{"compound": "InGaZnO4 in the amorphous phase", "system": "Ga atom (bonded to 4 O; 2.74 Å from the defect) at interstitial H (charge +1; as a hydroxyl; nearest metals Ga at 2.5 Å, Zn at 2.5 Å, Zn at 2.7 Å, Ga at 2.7 Å and Ga at 2.8 Å)", "method": "HSE06 on r²SCAN geometries", "remark": "such values missed their lab check; a learned potential made the glass; includes a lasting rearrangement of the glass", "⁷¹Ga quadrupole coupling C_Q (eQV_zz/h) [MHz]": -17.3}